Simulation summary

formula; symmetry; method; remark; heat of formation [eV atom⁻¹]; experiment
WHf2SiO8; Pm, no. 6; GGA-PBE; doubtful: it includes the strain energy of another functional's geometry; -2.7; -
Mg2ZrTiO6; P4/mmm; SevenNet-0 (machine-learned potential); -; -2.5; -
InYN2; P-3m1, no. 164; revTPSS; -; -0.8; -
NiC6; P6/mmm, no. 191; GGA-PBEsol; -; 0.3; -
A15 V3Ge; Pm-3n; SevenNet-l3i5 (machine-learned potential); -; -0.3; formation enthalpy -141.2 kJ/mol (cubic, 298 K)
TaAs2; I4/mmm; MACE-MPA-0 (machine-learned potential); -; -0.2; -
Cu2Co3Ru; Pmmm, no. 47; LDA; doubtful: it includes the strain energy of another functional's geometry; 0.2; -
SnMgO2; P4mm; LDA; doubtful: it includes the strain energy of another functional's geometry; -2.1; -
AuMn2VO4; Pmmm; LDA; -; -1.2; -
InRhLi2; F-43m, no. 216; GGA-PBEsol; -; -0.4; -
ZnCd3Se4; Cm, no. 8; MACE-MPA-0 (machine-learned potential); -; -0.6; -
Ge3SnO8; C2/m, no. 12; r²SCAN; -; -1.8; -